Computed values

We ran DFT-r2SCAN on B on Al's site next to Li on Al's site in wurtzite AlN [P63mc] (charge -1, C1 symmetry) (remark: further local modes may be missing) and found that its interatomic distance d_B–N from the defect B, averaged over 2 adjacent N atoms is 1.627 Å, its interatomic distance d_Li–N from the defect Li, averaged over 3 adjacent N atoms is 1.958 Å and its net spin magnetic moment is 1 Bohr magnetons.
We ran DFT-r2SCAN on a Ti–F defect pair (Ti_Hf–F_O) in baddeleyite-type hafnium oxide (O site surrounded by 3 Hf atoms averaging 2.08 Å away, m_tot(q = 0) = 1 μB, m_tot(q = -1) = 2 μB) (remark: such energies were too low in their lab check) and found that its optical ionization energy (vertical) for electron detrapping from charge -1 is 1.29 eV.